Relaxed structures from a DFT study of Te on Se's site in Ge4Se3S (P-1)

They can include metastable forms and reference structures, such as a clean host or a free molecule. Learned potentials proposed many of the starting structures, and made any amorphous part.

A periodic cell (Ge32S8Se23Te), relaxed in r2SCAN+rVV10:
64
Lattice="-11.7588 0.0165 -0.0215 3.5389 -2.9523 -10.8487 -3.7098 -11.5476 0.0072" pbc="T T T"
Ge -11.757 -13.578 -9.555
Ge -5.873 -13.429 -9.539
Ge -6.927 -7.646 -9.529
Ge -1.07 -7.65 -9.513
Ge -3.432 -10.584 -9.402
Ge -9.162 -10.54 -9.44
Ge -4.514 -4.789 -9.443
Ge 1.333 -4.82 -9.426
Te -0.102 -10.891 -9.289
Se -8.372 -13.799 -9.229
Se -2.499 -13.843 -9.208
Se -5.955 -10.904 -9.215
Se -3.553 -8.051 -9.219
Se -9.41 -8.021 -9.225
Se -7.027 -5.13 -9.217
Se -1.18 -5.12 -9.209
S -8.837 -10.919 -7.058
S -9.947 -5.143 -7.072
S -4.075 -5.145 -7.065
S -3.03 -10.916 -7.014
Se -6.514 -8.002 -7.021
Se -0.658 -7.96 -6.995
Se -7.616 -2.229 -7.048
Se -1.753 -2.212 -7.03
Ge -8.806 -13.335 -6.725
Ge -2.948 -13.338 -6.7
Ge -6.453 -10.542 -6.709
Ge -4.008 -7.559 -6.712
Ge -9.888 -7.549 -6.719
Ge -7.56 -4.759 -6.72
Ge -1.695 -4.749 -6.714
Ge -0.662 -10.488 -6.605
Ge -7.908 -6.92 -4.158
Ge -2.033 -6.922 -4.156
Ge -8.997 -1.146 -4.155
Ge -10.242 -9.725 -4.149
Ge -4.376 -9.729 -4.15
Ge 0.435 -3.962 -4.135
Ge -5.449 -3.948 -4.148
Ge -3.12 -1.145 -4.148
Se -11.27 -6.481 -3.858
Se -5.392 -6.487 -3.86
Se -10.19 -12.262 -3.846
Se -4.314 -12.268 -3.835
S -7.859 -9.334 -3.807
S -1.99 -9.338 -3.796
S -8.939 -3.558 -3.817
S -3.065 -3.556 -3.807
Se -10.77 -9.35 -1.656
Se -4.896 -9.361 -1.66
Se -8.356 -6.444 -1.657
Se -2.472 -6.442 -1.663
Se -11.846 -3.57 -1.662
Se -5.975 -3.572 -1.653
Se -9.445 -0.662 -1.656
Se -3.565 -0.673 -1.646
Ge -13.289 -9.676 -1.439
Ge -7.409 -9.685 -1.431
Ge -8.491 -3.913 -1.439
Ge -2.608 -3.915 -1.43
Ge -10.851 -6.821 -1.348
Ge -4.968 -6.831 -1.344
Ge -0.183 -1.061 -1.333
Ge -6.061 -1.048 -1.343

A periodic cell (Ge32S8Se23Te), relaxed in r2SCAN+rVV10:
64
Lattice="-11.7588 0.0165 -0.0215 3.5389 -2.9523 -10.8487 -3.7098 -11.5476 0.0072" pbc="T T T"
Ge -11.755 -13.425 -9.55
Ge -5.872 -13.432 -9.536
Ge -6.96 -7.652 -9.536
Ge -1.076 -7.66 -9.524
Ge -9.313 -10.569 -9.442
Ge -3.436 -10.575 -9.433
Ge -4.535 -4.787 -9.449
Ge 1.357 -4.807 -9.429
Se -8.362 -13.801 -9.208
Se -2.487 -13.819 -9.212
Se -5.954 -10.905 -9.223
Se -0.077 -10.916 -9.212
Se -9.456 -8.035 -9.231
Se -3.569 -8.043 -9.218
Se -7.052 -5.13 -9.203
Se -1.161 -5.135 -9.215
S -8.862 -10.917 -7.062
S -2.988 -10.926 -7.053
S -9.957 -5.142 -7.071
S -4.076 -5.147 -7.063
Se -6.531 -8.001 -7.027
Se -0.655 -8.007 -7.015
Se -7.606 -2.222 -7.042
Se -1.737 -2.223 -7.029
Ge -8.8 -13.33 -6.706
Ge -2.933 -13.338 -6.712
Ge -12.362 -10.527 -6.742
Ge -6.478 -10.537 -6.725
Ge -9.897 -7.553 -6.729
Ge -4.016 -7.558 -6.718
Ge -7.57 -4.76 -6.714
Ge -1.694 -4.761 -6.723
Ge -8.95 -1.205 -4.263
Ge -10.23 -9.729 -4.161
Ge -7.911 -6.932 -4.162
Ge -3.116 -1.146 -4.167
Ge -4.363 -9.732 -4.123
Ge -2.05 -6.914 -4.149
Ge 0.42 -3.965 -4.146
Ge -5.46 -3.946 -4.148
Se -10.155 -12.269 -3.873
Se -11.286 -6.477 -3.855
Se -4.312 -12.27 -3.819
S -7.848 -9.346 -3.81
S -1.985 -9.316 -3.782
Se -5.399 -6.485 -3.842
S -8.939 -3.605 -3.849
S -3.082 -3.562 -3.811
Se -10.754 -9.327 -1.659
Se -8.343 -6.461 -1.661
Se -11.887 -3.584 -1.665
Se -3.56 -0.674 -1.662
Se -4.886 -9.36 -1.633
Se -2.496 -6.44 -1.644
Se -5.995 -3.566 -1.649
Te -9.404 -0.695 -1.568
Ge -8.503 -3.923 -1.463
Ge -7.406 -9.691 -1.429
Ge -13.277 -9.534 -1.423
Ge -2.64 -3.917 -1.433
Ge -6.057 -1.041 -1.361
Ge -10.83 -6.81 -1.349
Ge -4.987 -6.831 -1.332
Ge -0.318 -1.092 -1.304

A periodic cell (Ge32S8Se23Te), relaxed in r2SCAN+rVV10:
64
Lattice="-11.7588 0.0165 -0.0215 3.5389 -2.9523 -10.8487 -3.7098 -11.5476 0.0072" pbc="T T T"
Ge -11.821 -13.368 -9.699
Ge -5.858 -13.448 -9.553
Ge -6.946 -7.666 -9.556
Ge -9.307 -10.57 -9.456
Ge -3.425 -10.574 -9.45
Ge -1.08 -7.651 -9.543
Ge 1.342 -4.806 -9.452
Ge -4.524 -4.798 -9.443
Se -2.533 -13.815 -9.262
Se -0.082 -10.868 -9.252
Se -8.354 -13.81 -9.224
Se -5.938 -10.918 -9.238
Se -9.444 -8.042 -9.239
Se -3.57 -8.042 -9.226
Se -7.045 -5.143 -9.231
Se -1.175 -5.125 -9.224
S -8.82 -10.908 -7.074
S -2.974 -10.936 -7.07
S -9.971 -5.171 -7.091
S -4.08 -5.142 -7.063
Se -6.521 -8 -7.041
Se -0.67 -7.996 -7.031
Te -7.657 -2.184 -7.003
Se -1.744 -2.224 -7.04
Ge -8.676 -13.304 -6.722
Ge -2.931 -13.349 -6.741
Ge -6.444 -10.53 -6.744
Ge -0.597 -10.541 -6.743
Ge -9.921 -7.575 -6.74
Ge -4.01 -7.556 -6.723
Ge -7.584 -4.896 -6.736
Ge -1.693 -4.759 -6.726
Ge -10.239 -9.732 -4.133
Ge -4.357 -9.736 -4.133
Ge -7.911 -6.931 -4.143
Ge -2.034 -6.93 -4.133
Ge 0.431 -3.956 -4.117
Ge -5.447 -3.948 -4.141
Ge -8.997 -1.149 -4.134
Ge -3.115 -1.149 -4.134
Se -10.188 -12.26 -3.805
Se -4.308 -12.265 -3.814
S -7.854 -9.347 -3.797
S -1.979 -9.344 -3.785
Se -11.278 -6.481 -3.846
Se -5.395 -6.488 -3.837
S -8.95 -3.563 -3.779
S -3.064 -3.564 -3.796
Se -4.899 -9.353 -1.637
Se -10.772 -9.348 -1.641
Se -8.357 -6.449 -1.641
Se -2.479 -6.448 -1.637
Se -11.859 -3.567 -1.646
Se -5.974 -3.58 -1.644
Se -9.455 -0.661 -1.625
Se -3.566 -0.675 -1.631
Ge -13.292 -9.675 -1.428
Ge -7.419 -9.69 -1.417
Ge -8.489 -3.916 -1.408
Ge -2.617 -3.916 -1.419
Ge -10.851 -6.823 -1.335
Ge -4.975 -6.824 -1.327
Ge -6.06 -1.054 -1.311
Ge -0.189 -1.057 -1.313

A periodic cell (Ge72S18Se53Te), relaxed in r2SCAN+rVV10:
144
Lattice="7.2487 8.5952 -10.8559 7.1351 8.7137 10.8612 10.3895 -8.62 10.8881" pbc="T T T"
S 5.513 6.384 -7.069
Se 7.844 9.304 -7.017
Ge 7.9 6.751 -6.738
Ge 7.55 4.624 -4.124
Ge 10.014 7.603 -4.128
Se 9.044 10.819 -3.889
Se 10.075 5.055 -3.846
S 12.399 7.971 -3.796
Se 4.702 2.161 -1.64
Se 10.576 2.168 -1.628
Se 7.125 5.054 -1.631
Se 12.992 5.072 -1.62
Se 9.479 7.947 -1.636
Se 11.938 10.843 -1.635
Ge 6.954 7.604 -1.466
Ge 2.175 1.849 -1.438
Ge 13.933 1.84 -1.416
Ge 8.047 1.857 -1.43
Ge 4.614 4.694 -1.355
Ge 12.842 7.615 -1.427
Ge 9.417 10.485 -1.379
Ge 11.781 13.384 -1.432
Ge 10.484 4.701 -1.347
Ge 6.07 1.055 1.349
Ge 17.822 1.042 1.369
Ge 11.941 1.051 1.366
Ge 8.502 3.912 1.44
Ge 10.855 6.83 1.356
Ge 16.735 6.817 1.369
Ge 13.292 9.676 1.441
Ge 15.654 12.588 1.354
Ge 14.377 3.903 1.454
Se 3.561 0.684 1.623
Se 9.432 0.679 1.64
Se 5.974 3.591 1.636
Se 14.227 6.444 1.65
Se 8.347 6.455 1.633
Se 10.764 9.364 1.646
Se 13.142 12.219 1.631
Se 15.562 15.123 1.634
Se 15.314 0.666 1.653
Se 11.851 3.585 1.658
Se 17.729 3.574 1.663
Se 16.642 9.352 1.654
S 4.138 -2.215 3.804
S 10.018 -2.215 3.827
S 14.818 3.539 3.824
S 3.059 3.557 3.789
S 8.932 3.559 3.811
S 7.85 9.33 3.822
S 13.724 9.325 3.814
Se 6.466 0.714 3.853
Se 12.349 0.706 3.868
Se 5.381 6.479 3.855
Se 11.257 6.485 3.86
Se 17.137 6.464 3.872
Se 10.184 12.259 3.854
Se 16.055 12.25 3.858
Ge 6.522 -1.838 4.138
Ge 3.122 1.13 4.113
Ge 8.991 1.133 4.129
Ge 14.876 1.113 4.144
Ge 5.443 3.929 4.125
Ge 11.317 3.935 4.147
Ge 7.907 6.903 4.124
Ge 13.784 6.902 4.139
Ge 19.662 6.884 4.149
Ge 10.237 9.706 4.138
Ge 16.112 9.698 4.142
Ge 12.707 12.674 4.122
Ge 18.579 12.669 4.139
Ge 12.404 -1.846 4.154
Ge 17.203 3.913 4.155
Ge 6.18 -3.974 6.745
Ge 8.64 -1.006 6.734
Ge 14.533 -1.03 6.741
Ge 16.918 1.73 6.667
Ge 5.104 1.803 6.728
Ge 10.966 1.79 6.732
Ge 7.578 4.769 6.725
Ge 19.346 4.759 6.747
Ge 9.904 7.567 6.738
Ge 15.772 7.589 6.741
Ge 12.372 10.534 6.731
Ge 18.243 10.543 6.74
Ge 12.064 -3.993 6.755
Ge 13.45 4.762 6.751
Se 8.705 -3.557 7.024
Se 14.588 -3.578 7.032
S 16.932 -0.691 7.042
Se 7.632 2.216 7
Se 13.489 2.204 7.031
Se 12.428 7.98 7.015
Se 18.302 7.998 7.024
S 11.023 -0.638 7.064
S 9.963 5.143 7.064
S 21.727 5.128 7.086
S 15.835 5.166 7.073
S 14.755 10.913 7.058
S 20.628 10.911 7.076
Se 9.21 -6.442 9.241
Se 11.616 -3.551 9.246
Se 8.116 -0.658 9.227
Se 13.973 -0.699 9.236
Se 10.531 2.244 9.228
Se 7.056 5.113 9.219
Se 12.931 5.096 9.24
Se 18.819 5.13 9.241
Se 9.458 8.022 9.226
Se 15.332 8.031 9.238
Se 21.23 8.015 9.248
Te 16.463 2.202 9.334
Ge 11.457 -1.016 9.431
Ge 10.396 4.784 9.437
Ge 16.286 4.919 9.445
Ge 9.108 -3.911 9.524
Ge 13.777 1.82 9.532
Ge 8.02 1.879 9.5
Ge 6.951 7.648 9.504
Ge 12.826 7.64 9.519
Ge 18.728 7.653 9.523
Ge 15.366 -1.781 12.245
Ge 14.285 3.988 12.236
Ge 20.157 3.984 12.243
Ge 13.008 -4.699 12.31
Ge 11.921 1.072 12.312
Ge 17.792 1.077 12.342
Ge 16.718 6.848 12.314
Ge 22.594 6.836 12.312
Ge 10.842 6.853 12.295
Se 12.856 -2.157 12.512
Se 11.774 3.617 12.506
Se 17.652 3.624 12.55
Se 14.191 6.524 12.512
Se 20.067 6.52 12.523
Se 15.264 0.748 12.557
S 12.348 0.715 14.687
Se 14.684 3.651 14.738
Ge 14.732 1.097 15.04
Ge 17.21 4.074 15.032
Ge 14.416 -1.041 17.614
Ge 16.873 1.929 17.609
Se 16.939 -0.622 17.89
S 19.26 2.297 17.941

A periodic cell (Ge32S8Se23Te), relaxed in HSE06:
64
Lattice="-11.7588 0.0165 -0.0215 3.5389 -2.9523 -10.8487 -3.7098 -11.5476 0.0072" pbc="T T T"
Ge -11.759 -13.419 -9.538
Ge -5.878 -13.422 -9.524
Ge -1.083 -7.653 -9.518
Ge -6.966 -7.642 -9.529
Ge -9.317 -10.563 -9.438
Ge -3.44 -10.572 -9.432
Ge -4.539 -4.788 -9.445
Ge 1.35 -4.807 -9.426
Se -8.366 -13.804 -9.203
Se -2.49 -13.821 -9.206
Se -5.959 -10.895 -9.221
Se -0.08 -10.911 -9.208
Se -9.458 -8.033 -9.225
Se -3.574 -8.044 -9.213
Se -7.058 -5.122 -9.204
Se -1.169 -5.128 -9.215
S -8.858 -10.913 -7.07
S -2.983 -10.923 -7.063
S -9.957 -5.139 -7.078
S -4.074 -5.144 -7.071
Se -6.54 -7.995 -7.028
Se -0.664 -8.001 -7.016
Se -7.615 -2.217 -7.04
Se -1.743 -2.219 -7.028
Ge -8.807 -13.32 -6.713
Ge -2.938 -13.329 -6.716
Ge -6.48 -10.532 -6.732
Ge -0.604 -10.539 -6.725
Ge -9.906 -7.543 -6.735
Ge -4.025 -7.548 -6.726
Ge -7.576 -4.757 -6.723
Ge -1.697 -4.76 -6.729
Ge -10.222 -9.729 -4.151
Ge -7.904 -6.943 -4.155
Ge -8.945 -1.212 -4.246
Ge -3.116 -1.155 -4.164
Ge -4.359 -9.729 -4.12
Ge -2.042 -6.923 -4.142
Ge -5.456 -3.953 -4.142
Ge 0.425 -3.97 -4.138
Se -10.15 -12.273 -3.877
Se -11.279 -6.481 -3.855
Se -4.312 -12.271 -3.823
S -7.846 -9.349 -3.8
S -1.982 -9.321 -3.779
Se -5.393 -6.493 -3.841
S -8.94 -3.61 -3.843
S -3.085 -3.563 -3.803
Se -10.751 -9.333 -1.66
Se -8.34 -6.457 -1.665
Se -11.886 -3.596 -1.667
Se -5.987 -3.578 -1.653
Se -3.556 -0.674 -1.667
Se -4.881 -9.369 -1.637
Se -2.491 -6.438 -1.649
Te -9.398 -0.689 -1.562
Ge -8.499 -3.923 -1.466
Ge -7.403 -9.694 -1.428
Ge -13.273 -9.539 -1.43
Ge -10.825 -6.82 -1.355
Ge -2.636 -3.92 -1.435
Ge -6.052 -1.051 -1.371
Ge -4.977 -6.839 -1.339
Ge -0.306 -1.104 -1.321

A periodic cell (Ge32S8Se23Te), relaxed in DD-RSH-CAM:
64
Lattice="-11.7588 0.0165 -0.0215 3.5389 -2.9523 -10.8487 -3.7098 -11.5476 0.0072" pbc="T T T"
Ge -11.76 -13.421 -9.549
Ge -5.877 -13.424 -9.535
Ge -1.083 -7.655 -9.528
Ge -6.966 -7.645 -9.54
Ge -9.314 -10.566 -9.442
Ge -3.437 -10.575 -9.435
Ge -4.536 -4.79 -9.448
Ge 1.353 -4.809 -9.43
Se -8.368 -13.803 -9.2
Se -2.493 -13.821 -9.205
Se -5.96 -10.895 -9.221
Se -0.08 -10.911 -9.209
Se -9.461 -8.032 -9.224
Se -3.577 -8.044 -9.212
Se -7.059 -5.122 -9.202
Se -1.17 -5.128 -9.215
S -8.859 -10.912 -7.065
S -2.984 -10.922 -7.059
S -9.959 -5.139 -7.074
S -4.075 -5.143 -7.067
Se -6.543 -7.992 -7.028
Se -0.668 -7.997 -7.016
Se -7.618 -2.214 -7.041
Se -1.747 -2.216 -7.028
Ge -8.807 -13.32 -6.701
Ge -2.938 -13.328 -6.705
Ge -6.48 -10.531 -6.723
Ge -0.605 -10.538 -6.716
Ge -9.906 -7.543 -6.724
Ge -4.025 -7.547 -6.715
Ge -7.576 -4.756 -6.713
Ge -1.698 -4.759 -6.721
Ge -8.944 -1.214 -4.263
Ge -10.221 -9.73 -4.159
Ge -7.904 -6.943 -4.167
Ge -2.043 -6.923 -4.154
Ge -5.456 -3.953 -4.15
Ge -3.116 -1.155 -4.176
Ge -4.359 -9.73 -4.129
Ge 0.425 -3.97 -4.147
Se -10.146 -12.277 -3.877
Se -11.276 -6.485 -3.855
Se -4.308 -12.274 -3.824
S -7.844 -9.35 -3.804
S -1.982 -9.321 -3.783
Se -5.389 -6.496 -3.841
S -8.938 -3.611 -3.848
S -3.084 -3.564 -3.807
Se -10.751 -9.333 -1.659
Se -8.336 -6.458 -1.665
Se -11.885 -3.596 -1.666
Se -5.987 -3.577 -1.652
Se -3.552 -0.674 -1.668
Se -4.881 -9.369 -1.637
Se -2.488 -6.438 -1.65
Te -9.392 -0.692 -1.562
Ge -8.502 -3.921 -1.463
Ge -7.406 -9.691 -1.425
Ge -13.277 -9.533 -1.426
Ge -2.639 -3.917 -1.432
Ge -6.051 -1.049 -1.36
Ge -10.824 -6.818 -1.345
Ge -4.978 -6.837 -1.328
Ge -0.31 -1.102 -1.31
